[r2SCAN meta-GGA] aluminum at the coincidence-lattice interface between the (001) faces of Cu and TiN, substitutional on Cu (0.9 Å from the interface plane, one solute per 0.83 nm²), 13:9 commensurate cells, misorientation 33.7°, TiN strains 1.5% and 1.5% (remark: not checked against measurements; an idealized interface, with no sites tried inside the TiN): energy change on moving the solute from a substitutional site in bulk Cu to the segregation site = -0.15 eV
[rev-vdW-DF2//r2SCAN+rVV10] initially bare wurtzite ZnO(101̄0) with 4.5 × 10¹⁴ O cm⁻² each replaced by 2 F, removal of one surface atom as ZnF2(g), simulation cell with a 1.34 nm² cross-section parallel to the surface (remark: not checked against measurements; an upper bound): lowest-energy removal cost among the sites examined, any ligands taken off the surface = 3.07 eV